Simulation summary

cadmium (Cd) in I4/mmm, (001) slab, 13.0 Å thick film by PET-OMAD-S (machine-learned potential) => surface formation energy 0.9 J m-2 [expt.: Cd (phase not stated): mean surface energy = 0.67 J/m² (573 K)]
AlZr in P-6m2, (11-20) slab, 7.7 Å thick film by PBE => surface formation energy 1.3 J m-2
PbSi2 in P3m1, (11-20) slab, 4.2 Å thick film by PBE => surface formation energy 0.6 J m-2
Fe2RhCo in Cmcm, (001) slab, 8.3 Å thick film by LDA (VWN) (remark: doubtful: it includes the strain energy of another functional's geometry) => surface formation energy 2.6 J m-2